monoclinic KTlO (space group C2/m, No. 12) / r²SCAN+rVV10 / shear modulus μ 15 GPa / Young's modulus (Y) 39 GPa
anti-Ruddlesden–Popper Ca₄Bi₂O, substitutional silicon on the bismuth site / a hydrogen-like model (on r²SCAN+rVV10's band mass) (remark: a hydrogen-like estimate) / acceptor level above the VBM 0.01 eV / deepest defect level measured from the nearest band edge 0.01 eV
monoclinic AuSi₃₁ (space group Cm, No. 8) / DFT (r2SCAN) / density 2.75 g/cc / formation energy ΔE_cp relative to the most competing phases 61 meV per atom / cohesive energy per atom 4.57 eV/atom / DOS at E_F 0.13 per eV per atom
tetragonal Ga₂SiS (space group I-42d, No. 122), (110) surface plane / the study of adsorption in HSE06 (starting from r²SCAN's structures) / HSE06 adsorption energy of CO -0.22 eV